Simulation summary

CH<sub>3</sub>OH on the Al/Cu-terminated η2-CuAl(001) surface, with a the longest and b the shortest cell axis / rev-vdW-DF2 (remark: this method missed its lab check) / chemisorption or physisorption energy (negative if bound): -0.98 eV / formation energy relative to CH<sub>4</sub>(g), H<sub>2</sub>O(g) and H<sub>2</sub>(g): 0.19 eV
NH<sub>3</sub> on C<sub>6</sub>H<sub>6</sub>/Mo(321) at a precoverage of 1.2 C<sub>6</sub>H<sub>6</sub>/nm², slab cell with a surface area of 1.67 nm² / rev-vdW-DF2 (remark: this method missed its lab check on clean surfaces) / chemisorption or physisorption energy (negative if bound): -1.09 eV
W(CO)<sub>6</sub> on bare hex-La<sub>2</sub>O<sub>3</sub>(0001), molecular adsorption, coverage 0.83 nm⁻² / RPBE-D3//r²SCAN+rVV10 (remark: not checked against measurements) / E<sub>slab</sub>+ads − E<sub>slab</sub> − E<sub>ads</sub>,free: -0.26 eV
Al(Me-amd)I2 adsorbed on Al-terminated NiAl(100), Me-amd: N,N'-dimethylacetamidinate / RPBE//rev-vdW-DF2 (remark: the same calculation in rev-vdW-DF2 missed its lab check; a bond is so stretched that an adsorbate may be little more than its pieces) / chemisorption or physisorption energy (negative if bound): -1.42 eV / formation energy with Al(s), CH<sub>4</sub>(g), NH<sub>3</sub>(g), HI(g) and H<sub>2</sub>(g) as reference species: 0.80 eV
RhCp(CO)2 adsorbed on Rh(211) precovered with 11.2 H per nm², slab cell with a surface area of 1.78 nm² / rev-vdW-DF2 (remark: this method missed its lab check on clean surfaces; an adsorbate's ring lies on the surface, and has nearly left its metal) / chemisorption or physisorption energy (negative if bound): -3.68 eV
H<sub>2</sub> adsorbed on a Ru(0001) slab already carrying 1.9 Me-amd per nm², 1.59 nm² cell, Me-amd: N,N'-dimethylacetamidinate / optB88-vdW//rev-vdW-DF2 (remark: the same calculation in rev-vdW-DF2 missed its lab check on clean surfaces) / chemisorption or physisorption energy (negative if bound): -0.43 eV
C<sub>6</sub>H<sub>6</sub>_ad on the Si-terminated (112) facet of tetragonal WSi<sub>2</sub> in the presence of 14.5 preadsorbed silicon atoms per nm², slab cell with a surface area of 1.24 nm² / r²SCAN+rVV10//rev-vdW-DF2 (remark: the same calculation in rev-vdW-DF2 missed its lab check on clean surfaces; the layer rearranges into a lower form than its reference; an adsorbed state may be short-lived; the search may have missed a lower arrangement of the layer) / chemisorption or physisorption energy (negative if bound): -1.14 eV / change in adsorption energy relative to the clean surface (positive = weaker binding): -0.02 eV
BH<sub>3</sub> on Ir(211) with 12.8 preadsorbed F atoms per nm², slab cell with a surface area of 1.09 nm² / r²SCAN+rVV10//rev-vdW-DF2 (remark: the same calculation in rev-vdW-DF2 missed its lab check on clean surfaces; the layer rearranges into a higher form than its reference, and a lower one may exist) / chemisorption or physisorption energy (negative if bound): -2.22 eV
AlEt3 adsorbed on Si(100)-(2×1), with one F on each dimer atom, coverage 0.85 per nm², intact / RPBE-D3//r²SCAN+rVV10 (remark: not checked against measurements; counts from the monomer, though the vapour can be largely dimers; at best metastable, as a reacted form is lower in r2SCAN+rVV10) / E<sub>slab</sub>+ads − E<sub>slab</sub> − E<sub>ads</sub>,free: -0.44 eV
AlH3(N(CH3)3) adsorbed on Al-terminated γ-TiAl(110) precovered with 3.7 CH3CH(CH3)O per nm², slab cell with a surface area of 1.37 nm² / RPBE//rev-vdW-DF2 (remark: the same calculation in rev-vdW-DF2 missed its lab check on clean surfaces; the layer rearranges into a higher form than its reference, and a lower one may exist; it may split as it lands; the search may have missed a lower arrangement of the layer) / chemisorption or physisorption energy (negative if bound): 1.38 eV / change in adsorption energy relative to the clean surface (positive = weaker binding): 2.41 eV
Cl_ad on the Si-terminated NiSi<sub>2</sub>(111) slab already bearing 1.7 PF<sub>3</sub> adsorbates per nm², slab cell with a surface area of 1.15 nm² / rev-vdW-DF2 (remark: this method missed its lab check on clean surfaces; an adsorbed state may be short-lived) / chemisorption or physisorption energy (negative if bound): -3.66 eV / change in adsorption energy relative to the clean surface (positive = weaker binding): -0.09 eV
PH<sub>3</sub> adsorbed at the bare (1-102) face of α-Al<sub>2</sub>O<sub>3</sub>, molecular adsorption, coverage 0.82 nm⁻² / RPBE-D3//r²SCAN+rVV10 (remark: not checked against measurements) / E<sub>slab</sub>+ads − E<sub>slab</sub> − E<sub>ads</sub>,free: -0.83 eV
SiHCl<sub>3</sub> adsorbed on OH/H<sub>2</sub>O-terminated GaN(0001), 3 OH and 1 H<sub>2</sub>O per 4 top Ga atoms, molecular adsorption, coverage 0.95 nm⁻² / HSE06-D3//r²SCAN+rVV10 (remark: not checked against measurements; the slab has an unscreened polarization field; the surface is metastable, as it has a lower form; at best metastable, as a reacted form is lower in r2SCAN+rVV10) / E<sub>slab</sub>+ads − E<sub>slab</sub> − E<sub>ads</sub>,free: -0.46 eV
Co(EtCp)2 adsorbed on Co/Si-terminated CoSi2(110) / RPBE//rev-vdW-DF2 (remark: the same calculation in rev-vdW-DF2 missed its lab check) / chemisorption or physisorption energy (negative if bound): -0.47 eV / energy of formation from Co(s), CH<sub>4</sub>(g) and H<sub>2</sub>(g): 16.10 eV
SiHCl<sub>3</sub>(ads) on Mo<sub>3</sub>Si(110) with Si termination and a precoverage of 8.9 Si/nm², slab cell with a surface area of 1.35 nm² / r²SCAN+rVV10//rev-vdW-DF2 (remark: the same calculation in rev-vdW-DF2 missed its lab check on clean surfaces) / chemisorption or physisorption energy (negative if bound): -0.48 eV
RuCp2 adsorbed on bare monoclinic WO3(001), molecular adsorption, coverage 0.92 nm⁻² / r²SCAN+rVV10 (remark: not checked against measurements; the gap nearly closes, so it's sensitive to the cell and method) / E<sub>slab</sub>+ads − E<sub>slab</sub> − E<sub>ads</sub>,free: -1.01 eV
MoBr<sub>4</sub> adsorbed on the silicon-terminated (112) face of tetragonal MoSi<sub>2</sub> already covered with 8.1 chlorine atoms per square nanometer, slab cell with a surface area of 1.24 nm² / optB88-vdW//rev-vdW-DF2 (remark: the same calculation in rev-vdW-DF2 missed its lab check on clean surfaces; the surface itself rearranges; the layer has a lower arrangement that the search missed; may include a further rebuilding of the surface) / chemisorption or physisorption energy (negative if bound): -0.63 eV
HBr adsorbed on AlN(10-10), with one F on each top Al and one H on each top N, coverage 1.08 per nm², intact / RPBE-D3//r²SCAN+rVV10 (remark: not checked against measurements) / E<sub>slab</sub>+ads − E<sub>slab</sub> − E<sub>ads</sub>,free: -0.40 eV
NiCp(NO) adsorbed on Ni-terminated δ-Ni2Si(100) (axes b < a < c) precovered with 22.9 Ni per nm², slab cell with a surface area of 1.05 nm² / rev-vdW-DF2 (remark: this method missed its lab check on clean surfaces) / chemisorption or physisorption energy (negative if bound): -3.79 eV
CoCp2 adsorbed on hydroxylated monoclinic HfO2(001), with 7.6 bridging OH per nm², molecular adsorption, coverage 0.95 nm⁻² / RPBE-D3//r²SCAN+rVV10 (remark: not checked against measurements) / E<sub>slab</sub>+ads − E<sub>slab</sub> − E<sub>ads</sub>,free: -0.65 eV
ZrCl<sub>4</sub> adsorbate on a clean NiO(100) substrate, molecular adsorption, coverage 0.73 nm⁻² / r²SCAN+rVV10 (remark: not checked against measurements; no Hubbard U) / E<sub>slab</sub>+ads − E<sub>slab</sub> − E<sub>ads</sub>,free: -2.94 eV
B<sub>2</sub>H<sub>6</sub> on the wurtzite ZnO (10-10) surface, bare, molecular adsorption, coverage 0.75 nm⁻² / r²SCAN+rVV10 (remark: not checked against measurements; at best metastable, as a reacted form is lower in r2SCAN+rVV10) / E<sub>slab</sub>+ads − E<sub>slab</sub> − E<sub>ads</sub>,free: -0.73 eV
acetylacetone (enol) adsorbed on bare tetragonal SrTiO3(001), TiO2-ended, molecular adsorption, coverage 0.83 nm⁻² / ωB97M-V//r²SCAN+rVV10 (remark: the real surface's reconstruction is left out; at best metastable, as a reacted form is lower in r2SCAN+rVV10) / E<sub>slab</sub>+ads − E<sub>slab</sub> − E<sub>ads</sub>,free: -1.81 eV
adsorption system of Si<sub>2</sub>Cl<sub>6</sub> on hydroxylated In<sub>2</sub>O<sub>3</sub>(111) (bixbyite), 3.4 bridging OH nm^-2, molecular adsorption, coverage 0.56 nm⁻² / rev-vdW-DF2//r²SCAN+rVV10 (remark: not checked against measurements; at best metastable, as a reacted form is lower in r2SCAN+rVV10; a bond of the surface opens) / E<sub>slab</sub>+ads − E<sub>slab</sub> − E<sub>ads</sub>,free: -1.56 eV
Hf(NMe2)4 adsorbed on fluorinated monoclinic ZrO2(001), with 7.5 bridging F per nm², coverage 0.93 per nm², intact / HSE06-D3//r²SCAN+rVV10 (remark: not checked against measurements) / E<sub>slab</sub>+ads − E<sub>slab</sub> − E<sub>ads</sub>,free: -3.39 eV
SiF4 adsorbed on Pt(111) / rev-vdW-DF2 (remark: this method missed its lab check) / chemisorption or physisorption energy (negative if bound): -0.22 eV / formation energy relative to HF(g), SiH<sub>4</sub>(g) and H<sub>2</sub>(g): -5.37 eV
N<sub>2</sub>H<sub>4</sub> on the unpassivated (111) face of bixbyite-phase Y<sub>2</sub>O<sub>3</sub>, molecular adsorption, coverage 0.52 nm⁻² / HSE06-D3//r²SCAN+rVV10 / E<sub>slab</sub>+ads − E<sub>slab</sub> − E<sub>ads</sub>,free: -1.49 eV
Ta(NtBu)(NEt2)3 adsorbed on a free monolayer of h-BN, coverage 0.74 per nm², intact / r²SCAN+rVV10 (remark: not checked against measurements) / E<sub>slab</sub>+ads − E<sub>slab</sub> − E<sub>ads</sub>,free: -0.97 eV
dicobalt hexacarbonyl tert-butylacetylene adsorbed on bare rutile SnO2(110), molecular adsorption, coverage 0.78 nm⁻² / ωB97M-V//r²SCAN+rVV10 (remark: not checked against measurements; depends on the slab's thickness) / E<sub>slab</sub>+ads − E<sub>slab</sub> − E<sub>ads</sub>,free: -1.69 eV
pyridine adsorbed on β-Si3N4(0001) with 6.0 Cl and 6.0 NH per nm², coverage 0.67 per nm², intact / HSE06-D3//r²SCAN+rVV10 (remark: not checked against measurements) / E<sub>slab</sub>+ads − E<sub>slab</sub> − E<sub>ads</sub>,free: -0.38 eV
CF adsorbed on α-cristobalite SiO2(101) with 2.4 OSiMe3 and 2.4 OH per nm², coverage 0.61 per nm², intact / ωB97M-V//r²SCAN+rVV10 (remark: not checked against measurements; distant slab atoms move, so it may depend on the cell's size; one of several forms of this termination; at best metastable, as a reacted form is lower in r2SCAN+rVV10) / E<sub>slab</sub>+ads − E<sub>slab</sub> − E<sub>ads</sub>,free: -0.29 eV
CH(SiH<sub>3</sub>)CHCHCHCH ring adsorbed on Si/Ti-terminated Ti<sub>5</sub>Si<sub>3</sub>(0001) / optB88-vdW//rev-vdW-DF2 (remark: the same calculation in rev-vdW-DF2 missed its lab check; the program warned about an electronic state; some starts fell apart, so it may be short-lived) / chemisorption or physisorption energy (negative if bound): -2.58 eV / formation energy relative to SiH<sub>4</sub>(g), CH<sub>4</sub>(g) and H<sub>2</sub>(g): 3.38 eV